compound & space group & case & theory & remark & result \\
\hline
amorphous SiO$_2$ with a surface OH density of 4.1 nm⁻² & - & etch step (*O)2SiF2 + Cl2(g) → (*O)SiClF2 + *OCl (Cl2 breaking the Si-O back bond; once the site has reacted with 1 HF), central Si with r(Si–F) = 1.57, 1.58 Å and r(Si–O) = 1.61, 1.61 Å before reaction, scissile bond 1.61 Å, A$_{cell}$ = 1.45 nm² & rev-vdW-DF2//r²SCAN+rVV10 & not checked against measurements; one patch of a glass that a learned potential made; one site of one small amorphous model; the surface is metastable, as it has a lower form & adsorption energy ΔE$_{ads}$ of the unreacted species (more negative = more strongly bound) -0.34 eV; ΔE (separated reactants → product) 0.91 eV; ΔE$_r$ for the best of the sites examined (separated reactants to product) 0.71 eV \\
atomic Al on the Al-terminated NiAl(100) surface & - & slab area 1.0 × 10⁻¹⁴ cm² per cell & RPBE//rev-vdW-DF2 & not checked against measurements & average formation energy per adsorbed species at 1.0 per square nanometre, referred to solid aluminum -0.49 eV; average formation energy per adsorbed species at 4.0 per square nanometre, referred to solid aluminum -0.35 eV; average formation energy per adsorbed species at 6.0 per square nanometre, referred to solid aluminum -0.28 eV; average formation energy per adsorbed species at 8.0 per square nanometre, referred to solid aluminum -0.23 eV; average formation energy per adsorbed species at 12.1 per square nanometre, referred to solid aluminum -0.16 eV; average formation energy per adsorbed species at 14.1 per square nanometre, referred to solid aluminum -0.12 eV \\
adsorbed CH$_3$O on the (211) surface of rhodium & - & slab area 1.07 × 10⁻¹⁴ cm² per cell & rev-vdW-DF2 & - & work function of the adsorbate-covered surface at 7.5 per nm² 3.73 eV; mean atoms-in-molecules (Bader) net charge per adsorbate at 7.5 per square nanometre -0.42 e; work function of the adsorbate-covered surface at 8.4 per nm² 3.75 eV; mean atoms-in-molecules (Bader) net charge per adsorbate at 8.4 per square nanometre -0.42 e; work function of the adsorbate-covered surface at 9.4 per nm² 3.71 eV; mean atoms-in-molecules (Bader) net charge per adsorbate at 9.4 per square nanometre -0.42 e \\
gas-phase reaction Te(SMe)2 → Te(SMe) + SMe & - & - & a collision-limit estimate on ωB97M(2)//PBE0-D3(BJ) & not checked against measurements & log10(k∞,max/s⁻¹) at 200 °C -4.6; log10(k∞,max/s⁻¹) at 300 °C -0.5; log10(k∞,max/s⁻¹) at 400 °C 2.3 \\
AlPtZr & No. 190 & r2SCAN-optimized geometry & PBEsol + Boltzmann transport with a constant mean free path & the same calculation in r2SCAN missed its lab check; so anisotropic that a polycrystal's value can lie far from the mean & ordinary Hall effect (OHE) coefficient in a weak a-axis magnetic field at 295 K (negative for electrons) 5.15 ×10⁻¹⁰ m³/C; ordinary weak-field Hall coefficient at 295 K with the field along the c axis (negative for electron-like carriers) 5.36 ×10⁻¹⁰ m³/C; low-field ordinary Hall constant at 295 K, averaged over field directions (positive if hole-like) 5.22 ×10⁻¹⁰ m³/C \\
antipolar Pbca ZrO$_2$ (100) slab in vacuum (6 cation layers) & - & 2 oxygen per 27 Å² of each face exchanged for 2 fluorine apiece, indices for lattice parameters 10.1, 5.3 and 5.1 Å & r²SCAN+rVV10 & not checked against measurements & out-of-plane distance between metal-ion layers 1 and 2, numbered from each free surface and averaged over the two 2.557 angstrom; out-of-plane distance between metal-ion layers 2 and 3, numbered from each free surface and averaged over the two 2.681 angstrom; out-of-plane distance between metal-ion layers 3 and 4, numbered from each free surface and averaged over the two 2.365 angstrom \\
gaseous PhPO3H2⁻ & - & doublet, anion of: phenylphosphonic acid & ωB97X-D3(BJ) & the ion is at best metastable & Hirshfeld charge per OH group -0.1 e; Hirshfeld atomic charge of P 0.41 e; partial charge (Hirshfeld) of the O not bound to any H -0.47 e; partial charge (Hirshfeld) of the C not bound to any H -0.22 e; minimum Hirshfeld charge on a single CH group -0.16 e; highest q$_{Hirshfeld}$ among the CH groups -0.07 e \\
1L-SnSe in the SnS-type phase & - & under +2% biaxial strain, homogeneous polarization switching with fixed lattice constants & DFT-LDA & not checked against measurements & E$_{barrier}$ (polarization switching) 1.16 meV per 4-atom cell \\